First-principles data

The etch reaction HfF4(s) + NH3(g) → HfF4(NH3)(g) of bulk HfF4 (C2/c) was studied in ωB97M-V//r2SCAN+rVV10 (remark: only r2SCAN+rVV10 has a lab check's verdict), where its overall reaction energy per atom removed equals 1.66 eV.
Within ωB97M-V//ωB97X-D3(BJ), gaseous AsBr (name: arsenic monobromide) is found to have a change in the cation's energy on relaxing from the neutral's geometry of -0.13 eV and a change in the anion's energy on relaxing from the neutral's geometry of -0.13 eV.
Within r2SCAN+rVV10, a single Cu atom on free-standing graphene with a double vacancy in its 555-777 reconstruction (where it lands, in a periodic sheet of 70 atoms) is found to have a work function (on the atom's side) of 4.32 eV.
An O atom (bonded to 3 Ga; 3.17 Å from the defect) at interstitial H (charge +1; as a hydroxyl; nearest metals Ga at 2.4 Å, Ga at 2.6 Å, Ga at 2.6 Å, Ga at 3.1 Å and Ga at 3.4 Å) in Ga2O3 in the amorphous phase was studied in LAK on r2SCAN geometries (remark: such values missed their lab check; a learned potential made the glass; includes a lasting rearrangement of the glass), where its quadrupole coupling C_Q of ¹⁷O equals 4.67 MHz.